Q: What does Boltzmann equation in PET-OMat, on a structure that the potential relaxed and DFT didn't give for AlMoO₃ (space group P6₃/mmc, no. 194) (temperature: 300, grain: 20) (remark: without scattering by spins)?
A: The orientationally averaged κph at T = 300 K from the BTE with MLIP force constants is 55.49 W/m-K, the phonon thermal conductivity in the direction of highest conductivity at 300 K from Boltzmann transport calculations with an ML potential is 63.86 W/m-K, the smallest eigenvalue of κ_lat (ML potential, phonon BTE, T = 300 K) is 38.76 W/m-K, the κph anisotropy ratio (max/min, 300 K, MLFF + BTE) is 1.65, the κL,avg (300 K, isotopically pure, BTE, MLIP) is 59.42 W/m-K and the a-axis lattice thermal conductivity at 300 K (BTE, machine-learned potential) is 63.86 W/m-K.

Q: What does HSE06 hybrid DFT give for Sc4Hf3O12 (space group P-1)?
A: The calculated minimum vertical gap between the valence and conduction bands is 6.09 eV and the calculated fundamental gap including spin–orbit effects is 6.01 eV.